Computed values

When monoclinic Pb<sub>5</sub>SSe<sub>3</sub>Te (#8) is calculated with PET-OMAD-S (machine-learned potential), the bulk modulus B is 47 GPa. We ran PBEsol on monoclinic Zn<sub>2</sub>Hg<sub>2</sub>S<sub>3</sub>Se (#8) and found that its bulk modulus B is 65 GPa. We ran PBEsol on monoclinic RhMg<sub>2</sub>Ca<sub>8</sub> (#12) and found that its bulk modulus B is 24 GPa. We ran r2SCAN on Ca3LaPt2Si2 (Pm) and found that its bulk modulus B is 59 GPa. When orthorhombic NiZrSi (#44) is calculated with PBEsol, the bulk modulus B is 169 GPa. When CsRu₂AsP (Cmcm) is calculated with HSE06, the bulk modulus B is 49 GPa. When trigonal Nb<sub>2</sub>V<sub>2</sub>C<sub>3</sub>Si (#156) is calculated with PBEsol, the bulk modulus B is 252 GPa. When triclinic Al<sub>4</sub>Ga<sub>3</sub>InSb<sub>4</sub>As<sub>4</sub> (#1) is calculated with PET-OMAD-S (machine-learned potential), the bulk modulus B is 55 GPa.